[harmonic transition-state theory on optB88-vdW//rev-vdW-DF2] Cl-transfer step from adsorbed RuCl3 to the Ru(0001) surface, RuCl3* → RuCl2* + Cl* (remark: the same calculation in rev-vdW-DF2 missed its lab check on barriers; no saddle, as the path falls straight to the products): log10 of the rate constant of the forward reaction in s⁻¹ at 200 °C = 13.0, log10 of the rate constant of the forward reaction in s⁻¹ at 300 °C = 12.9, log10 of the rate constant of the forward reaction in s⁻¹ at 400 °C = 12.8, log10 kb (s⁻¹ per site, unit coverages) at 300 °C = 6.4
[harmonic transition-state theory on r2SCAN+rVV10//rev-vdW-DF2] the reaction Mo((CH3)3CN)2(N(CH3)2)2* → Mo((CH3)3CN)(N(CH3)2)2* + (CH3)3CN* on Mo(110) precovered with 1.7 N(CH3)2 per nm², 1.75 nm² cell (remark: the same calculation in rev-vdW-DF2 missed its lab check on clean surfaces' barriers; may be too fast, as any rise to the separated fragments isn't counted): log10 of the rate constant of the forward reaction in s⁻¹ at 200 °C = 12.2, log10 of the rate constant of the forward reaction in s⁻¹ at 300 °C = 12.4, log10 of the rate constant of the forward reaction in s⁻¹ at 400 °C = 12.5, common logarithm of the reaction probability per surface collision from the gas phase at 300 °C, layer blocking not included = 0.0